{"compound": "TMS-functionalized α-cristobalite SiO2(101) with 2.4 O-TMS and 2.4 OH per nm²", "system": "Hf atom (in a molecule with no bond to the surface; bonded to O and 11 C) of intact adsorbed Hf(MeCp)2Me(OMe), 0.61 nm⁻² coverage", "method": "r2SCAN ΔSCF on r2SCAN+rVV10 geometries", "remark": "its lab check passed, but had no case like this; one of several forms of this termination; its calibration, in a metal, may not carry over; less sure for a transition metal in a compound", "Hf 4f7/2 BE (vs. E_vac of the adsorbate-free surface, one-point calibration to experiment) [eV]": 20.11}